* H2O on Mo(111): detailed balance with unit sticking on rev-vdW-DF2 (remark: this method missed its lab check on binding energies) log10 of the desorption rate constant in s⁻¹ at 200 °C 7.4, log10 of the desorption rate constant in s⁻¹ at 300 °C 8.7, log10 of the desorption rate constant in s⁻¹ at 400 °C 9.5
* Ru(dmbd)(CO)3 adsorbed on Ru(10-11), dmbd: 2,3-dimethylbutadiene: detailed balance with unit sticking on r2SCAN+rVV10//rev-vdW-DF2 (remark: the same calculation in rev-vdW-DF2 missed its lab check on binding energies; some starts fell apart, so it may be short-lived) log10 of the desorption rate constant in s⁻¹ at 200 °C -35.3, log10 of the desorption rate constant in s⁻¹ at 300 °C -25.5, log10 of the desorption rate constant in s⁻¹ at 400 °C -18.7
* MoO2I2/MoSi2(10-11) (hexagonal phase, Si termination): detailed balance with unit sticking on optB88-vdW//rev-vdW-DF2 (remark: the same calculation in rev-vdW-DF2 missed its lab check on binding energies) log10 of the desorption rate constant in s⁻¹ at 200 °C -19.0, log10 of the desorption rate constant in s⁻¹ at 300 °C -12.4, log10 of the desorption rate constant in s⁻¹ at 400 °C -7.9